With DD-PBE0, we obtain for O_i in a melt-quenched a-InGaZnO₄ model, dT/dt = -3 K/ps during the quench (at a site where it rests at charge 0 as a peroxide ion, with O bonded to Ga at 2.04 Å, Zn at 2.13 Å, In at 2.27 Å, and O bonded to In at 2.16 Å, In at 2.20 Å) (remark: a learned potential made the glass; not checked against measurements, and a related check on crystals missed; a single hole may be bound too weakly; one site in one model) a (2−/−) thermodynamic transition level below the conduction band edge of 1.78 eV and a (2−/−) thermodynamic transition level above the valence band edge of 1.65 eV.
With RPBE//r²SCAN+rVV10, we obtain for the reaction Cl* + H* → HCl(g) (recombinative desorption) at neighbouring atoms of two dimers in one row (Ge-Cl and Ge-H) on Ge(001)-2×1, otherwise covered with H, at +1.5% in-plane strain (2.64 nm² slab cell) (remark: r2SCAN+rVV10 missed its lab check on barriers; no saddle was found) a reaction barrier of 1.66 eV.